Computed values

surface reaction SiH2I2(ads) → SiHI2(ads) + H(ads) on CoSi(100) (Co/Si termination, Co precoverage 20.5 nm⁻²), periodic surface cell of 1.17 square nanometres / harmonic transition-state theory on optB88-vdW//rev-vdW-DF2 (remark: the same calculation in rev-vdW-DF2 missed its lab check on clean surfaces' barriers; an adsorbed state may be short-lived; it may split as it lands; the saddle is mainly another motion than the bond's breaking; further bonds break past the saddle) / log10 k_fwd (s⁻¹) at 200 °C: 11.8 / log10 k_fwd (s⁻¹) at 300 °C: 12.0 / log10 k_fwd (s⁻¹) at 400 °C: 12.1
InGaZnO4 (space group P2/m), Hf on In's site next to Li on Zn's site, Ga and Zn ordered in rows, charge +1, spin 1/2, on the In site with 6 O at a mean 2.19 Å, about C1 symmetry, nucleus: Hf with 7 O at 2.05 to 2.36 Å, part of the defect, 4.34 Å from the atom with the most spin / DD-PBE0 on HSE06 geometries (remark: the isotropic part lacks core polarization) / A_iso(¹⁷⁷Hf): -0.49 MHz / dipolar ¹⁷⁷Hf hyperfine coupling constant T (A∥ = a_iso + 2T): 0.13 MHz
a-Ga-Zn-O (cation ratio Ga:Zn = 1:2), Ga atom (neighbours O at 1.83, 1.83 and 1.84 Å; nearest metal Zn at 2.91 Å; 1.91 Å from the defect) at an O vacancy (charge +1; the missing O was bonded to 3 Ga and 1 Zn; nearest metals Ga at 1.7 Å, Ga at 1.9 Å, Ga at 2.3 Å, Zn at 2.4 Å and Ga at 3.1 Å) / HSE06 on r2SCAN geometries (remark: a learned potential made the glass; this form is never the stable one in HSE06) / s contribution to the local spin moment in the PAW sphere: 0.023 electrons / p-orbital spin population in the atom's PAW sphere: 0.055 electrons / net spin of d character in the atom's projector augmented-wave sphere: 0.015 electrons
hydroxylated β-Ga2O3(010) with 5.8 terminal and 5.8 bridging OH/nm², reaction O-H* + ZrCp(NMe2)3 → O-Zr(C5H5)(NMe2)2* + HNMe2 (first ligand exchange), 1.37 nm² simulation cell / r2SCAN+rVV10 / Zr-O internuclear distance across the new bond in the optimized product structure: 1.96 angstrom
Th diffusion along the coincidence interface of Ir(111) with two sheets of graphene, 13 surface cells on 16 of graphene, rotated 13.9°, with graphene strained by -0.5% and -0.5% / RPBE+D4 (remark: the same calculation in r2SCAN missed its lab check; an idealized interface; its electronic state is unsure; its dispersion energy is unsure) / migration energy of the Th–vacancy pair on Ir sites along [-101]: 2.44 eV / migration energy of the Th–vacancy pair on Ir sites along [1-21]: 2.44 eV / E_m of the Th interstitial/interstitialcy along [-101]: 2.49 eV / E_m of the Th interstitial/interstitialcy along [1-21]: 2.49 eV
wurtzite GaN with 8.33% Be and 8.33% Hf on the cation sublattice, fully relaxed Ga40Be4Hf4N48 supercell, one special quasi-random structure / HSE06 on r2SCAN+rVV10 geometries (remark: this method missed its lab check) / theoretical band gap E_g (counting any defect levels): 3.2 eV
heavily doped GaSb (F-43m) with 1.56% substitution of Sb by C ([C] = 2.7×10²⁰ cm⁻³), ordered doping with neutral centers, lattice parameters constrained to undoped r2SCAN+rVV10 values, excluding spin-orbit coupling / LAK on r2SCAN geometries (remark: not checked against measurements) / doping-induced shift of the lowest level of the split conduction band edge: -0.306 eV / spectral weight of the lowest sublevel of the split CBM: 46 % / change in energy on doping of the second-lowest level arising from the conduction band edge splitting: 0.100 eV / Bloch spectral weight of the next-to-lowest level of the split CB edge: 43 %
(101) surface of α-cristobalite SiO2 with 4.9 Q³ silanols/nm², band of the torsion of OH bonded to Si (one mode per cell) at the reacting site after the step O-H* + SiMe3(OMe) → O-SiMe2(OMe)* + CH4, slab model with a cell area of 1.6 nm² / r2SCAN+rVV10 (remark: the product may have lower forms; less sure, as it couples to atoms that were held) / relative weight of the specified vibration in the band: 72 %
amorphous In-Zn oxide (In:Zn = 1:5), In atom (bonded to 6 O at 2.10 to 2.32 Å), defect-free, quenched sample 6 / HSE06 on r2SCAN geometries (remark: such values missed their lab check, which had only other elements; a learned potential made the glass) / quadrupole coupling constant C_Q of ¹¹⁵In: 186 MHz
wurtzite GaN (space group P63mc), F on N's site next to Mn on Ga's site, charge +1, spin 5/2, about Cs symmetry, nucleus: Ga with 4 N at 1.91 to 1.97 Å, 3.2 Å from the atom with the most spin, mean of 2 alike / PBEsol on HSE06 geometries (remark: the isotropic part lacks core polarization) / A_iso(⁶⁹Ga): 14.3 MHz / dipolar hyperfine coupling T(⁶⁹Ga) (A∥ = A_iso + 2T): 0.85 MHz
HfO2 on In3GaZn2O8 (both amorphous), O atom (bonded to 1 H at 0.96 Å, 1 Zn at 2.07 Å and 2 Hf at 2.28 to 2.53 Å; bonded to the added H; 0.3 Å into the amorphous In3GaZn2O8 from the interface) at N on O's site with added H (charge +6; 1.2 Å into the amorphous In3GaZn2O8 from the interface) in a stack / PBEsol ΔSCF on HSE06 geometries (remark: atoms' shifts narrowly missed their lab check; one small model of the interface; includes a wider rearrangement of the stack; atoms move off their sites) / XPS binding-energy shift of O 1s from the same atom's defect-free value: 2.21 eV / O 1s binding-energy shift excluding final-state screening, vs. the same atom with no defect: 1.57 eV / core-hole screening contribution to the O 1s shift with respect to the same atom in the absence of the defect: 0.64 eV
pristine Rh(111), band of the antisymmetric C-H stretch of CH3 bonded to C (the highest in wavenumber of 3 such; 2 modes per cell) at the reacting site after the step ZnEt2 → ZnEt* + Et*, slab model with a cell area of 1.0 nm² / rev-vdW-DF2 (remark: the product may have lower forms) / avg. bond length (stretching bonds): 1.104 angstrom